First-principles data

- bare Ti(0001), ordered monolayer of the carboxylic acid C7H6O2 (R-COOH → RCOO* + ½ H2, R = phenyl), 3.37 molecules per nm², 1 per cell: BEEF-vdW on rev-vdW-DF2 geometries (remark: not checked against measurements; r2SCAN+rVV10's magnetism here may be an artefact; a carboxylate has bent over, and binds through its carbon too; without spin, though the layer may be magnetic) grafting energy per molecule from the vapour onto the ungrafted surface (favourable when negative) -4.63 eV
- bare rutile TiO2(110), ordered monolayer of the thiol C11H24OS (R-SH → RS* + H*, R = 11-hydroxyundecyl, H* on a surface anion), 2.61 molecules per nm², 1 per cell: BEEF-vdW on rev-vdW-DF2 geometries (remark: not checked against measurements; sensitive to the slab's thickness) grafting energy per molecule from the vapour onto the ungrafted surface (favourable when negative) -1.13 eV
- (111) face of bare aluminum, ordered monolayer of the phosphonic acid C10H6F17O3P (R-PO(OH)2 → RPO3H* + ½ H2, R = 1H,1H,2H,2H-perfluorodecyl), 2.42 × 10¹⁴ molecules/cm², 1 per cell: r2SCAN+rVV10 on rev-vdW-DF2 geometries (remark: not checked against measurements; a thicker slab binds a little more weakly) grafting energy per molecule from the vapour onto the ungrafted surface (favourable when negative) -3.22 eV
- (111) face of bare silver, ordered monolayer of the phosphonic acid C11H25O3P (R-PO(OH)2 → RPO3H* + ½ H2, R = undecyl), 3.97 × 10¹⁴ molecules/cm², 2 per cell: rev-vdW-DF2 (remark: not checked against measurements) grafting energy per molecule from the vapour onto the ungrafted surface (favourable when negative) -1.95 eV, energy change per unit area on reaction of the gas with the uncoated surface (negative if energy is released) -7.8 eV/nm², surface work function prior to functionalisation 4.80 eV